Calculated properties

Q: What does DFT-r2SCAN give for NiAs-type SnCu [P63/mmc] (+2% biaxial strain in the (0001) plane) (remark: without LO-TO splitting)?
A: The highest phonon wavenumber at q = 0 (without LO–TO splitting) is 237 cm⁻¹.

Q: What does DFT-HSE06 give for orthorhombic nickel germanide (remark: without LO-TO splitting)?
A: The highest phonon wavenumber at q = 0 (without LO–TO splitting) is 277 cm⁻¹.

Task: estimate the MACE-MPA-0 (machine-learned potential) result for TaRuN2 [Pmm2, #25] (remark: doubtful: it relaxed to a cell whose proportions differ from the given one's by over 8%; without LO-TO splitting).
Answer: highest phonon wavenumber at q = 0 (without LO–TO splitting) 444 cm⁻¹

Task: estimate the CHGNet 0.3.0 (machine-learned potential) result for Zr5Ru3 [P4/mmm, #123] (-2.25% uniaxial strain along [110], other dimensions held) (remark: without LO-TO splitting).
Answer: highest phonon wavenumber at q = 0 (without LO–TO splitting) 172 cm⁻¹